We ran r2SCAN+U+rVV10 on NiF₂ [P-3m1] and found that its formation energy per atom is -2.2 eV atom⁻¹. In experiments on NiF2 (P42/mnm), the formation enthalpy is -651.5 kJ/mol (298 K).
We ran r2SCAN+rVV10 on NO₂ [P-3m1] and found that its density is 2.01 g/cm3, its E_compound − E_competing phases is 178 meV/atom and its cohesive energy is 3.55 eV atom⁻¹. In the lab, NO2 (solid, Im-3) shows a density of 1.979 g/cm³ (78 K).
We ran r2SCAN meta-GGA on Na₃WN₃ [Aem2] and found that its density is 4.53 g/cm3 and its cohesive energy is 4.23 eV atom⁻¹.
We ran r2SCAN meta-GGA on Be₃GaAsTe₃ [R3m] and found that its atomic volume is 23 Å^3/atom.
When LiNiNbO₄ [C2/m] is calculated with r2SCAN+U, the formation energy per atom is -2.4 eV atom⁻¹.
When Na2GdO2(O2) [Pmmm] is calculated with r2SCAN meta-GGA, the density is 4.39 g/cm3, the E_compound − E_competing phases is 192 meV/atom, the cohesive energy is 4.37 eV atom⁻¹ and the density of states at the Fermi energy is 0.08 per eV per atom.
When Ti2PS [P63/mmc] is calculated with DFT (PBE), the shear modulus μ is 82 GPa and the tensile modulus is 204 GPa.
When γ′-NbCo₃ (NM calculation) is calculated with r2SCAN meta-GGA, the formation energy per atom is 0.0 eV atom⁻¹. As measured, NbCo3 (phase not stated) has a formation enthalpy of -14.1 kcal/mol (298 K).
When Ni₄S₃Br₂ [R-3m] is calculated with r2SCAN+rVV10, the atomic volume is 17 Å^3/atom.
We ran r2SCAN+rVV10 on Tl₄OF₂ [I-42d] and found that its formation energy per atom is -1.3 eV atom⁻¹.
We ran r2SCAN meta-GGA on ReSi₂N₄ [R3m] and found that its atomic volume is 11 Å^3/atom.
When Cu₃Hg(OH)₆Cl₂ [R-3m] is calculated with r2SCAN+rVV10, the net spin moment is 0.0 Bohr magnetons per atom.